Calculated properties

crystal, space group, system, measured, method, result
(11-20) Ga2PAs surface, #156, 7.8 Å thick film, -, DFT-PBEsol, surface energy 0.7 J/m2
ZrWSi, Ima2, -, -, DFT-PBEsol, lattice constant a 5.106 Å; lattice constant b 6.242 Å; lattice constant c 6.149 Å; density 10.28 g/cm³; mean distance to the nearest neighbour 2.611 Å; shortest distance between two atoms 2.553 Å
SnS2, -, "neutral S antisite on the Sn site in a sheet, 36 atoms per supercell", -, DFT-PBE, electron affinity 5.3 eV
orthorhombic tridymite (SiO2), #20, "(110) surface, 4.4 Å thick film", SiO2 (amorphous): ionisation energy 9.4 eV, DFT-PBE, ionization energy 8.3 eV